Crystal, Symmetry, Case, Method, Quadrupole coupling eQVzz/h of ²⁷Al [MHz], Net spin on the atom (in its Voronoi cell) [electrons]
sapphire (aluminum oxide), -, "La_Al–Zr_Al, charge -1, spin 1, about C1 symmetry, nucleus: Al with 6 O at 1.85 to 2.01 Å, 3.47 Å from the atom with the most spin", PBEsol on HSE06 geometries, -5.66, 0.004
wurtzite AlN, P63mc, "Hf on Al's site next to Zn on Al's site, charge -1, spin 1/2, about Cs symmetry, nucleus: Al with 4 N at 1.87 to 1.91 Å, 3.26 Å from the atom with the most spin", DD-PBE0 on HSE06 geometries, 3.45, 0.011